With r²SCAN, we obtain for the trigonal LiAuSn2 (10-10) surface [P-3m1, no. 164] (7.5-Å-thick slab) a work function of 3.59 eV.

Calculations on Hf2ZrTiS8 [P2/m] with vdW-DF-C09 (remark: doubtful) yield an electron effective mass of 0.67 electron masses.